compound & space group & functional & conduction-band effective mass [m_0] \\
\hline
AlN & Pa-3 & PBEsol & 0.24 \\